Calculated properties

Sc3ZrN (space group P-3m1, trigonal)
functional: r2SCAN
V/N: 19.0 Å³/atom

TlInO2(OH)2 (space group Pm, monoclinic)
functional: r²SCAN+rVV10
V/N: 10.5 Å³/atom